hydroxylated MgO(111), with 13.1 bridging OH per nm², surface Mg atom (bonded to 6 O; 1.1 Å below the surface's top heavy atom; one of 12 alike)
functional: HSE06 ΔSCF on r²SCAN+rVV10 geometries
core-level Mg 2p3/2 binding-energy shift (relative to the substrate's own line): 0.15 eV